Computed values

CO(ads) → C(ads) + O(ads) on Mo(110) covered with 10.7 F atoms nm⁻², lateral cell area: 1.12 nm² by r2SCAN+rVV10//rev-vdW-DF2 (remark: the same calculation in rev-vdW-DF2 missed its lab check on clean surfaces' barriers; the layer has a lower arrangement that the search missed) => reverse barrier referenced to the products adsorbed separately 3.11 eV, TS energy shift, covered minus clean surface, gas-referenced 0.62 eV
the reaction SiHCl3* → SiHCl2* + Cl* on Si-terminated Mo3Si(110) precovered with 8.9 Cl per nm², 1.35 nm² cell by rev-vdW-DF2 (remark: this method missed its lab check on clean surfaces' barriers; the layer rearranges into a higher form than its reference, and a lower one may exist; the saddle has no imaginary mode on a rigid slab; the surface itself rearranges; DFT didn't follow the whole path; the saddle is mainly another motion than the bond's breaking) => reverse barrier referenced to the products adsorbed separately 1.20 eV
elementary step H2* → 2 H* on the Si-terminated (112) surface of tetragonal WSi2 bearing 9.6 preadsorbed N per nm², lateral cell area: 1.24 nm² by optB88-vdW//rev-vdW-DF2 (remark: the same calculation in rev-vdW-DF2 missed its lab check on clean surfaces' barriers; the surface itself rearranges; the layer has a lower arrangement that the search missed; counts from the reactant's rearranged layer; the top may be too high, as its layer is in a higher form than the reactant's; may include a further rebuilding of the surface) => reverse barrier referenced to the products adsorbed separately 4.42 eV
HCOOH* → HCO* + OH* on Ru(10-15) precovered with 8.9 O atoms/nm², lateral cell area: 1.35 nm² by rev-vdW-DF2 (remark: this method missed its lab check on clean surfaces' barriers; the layer rearranges into a higher form than its reference, and a lower one may exist; the barrier may be too high, as the path starts above the reactants' lowest state; the search may have missed a lower arrangement of the layer) => reverse barrier referenced to the products adsorbed separately 1.00 eV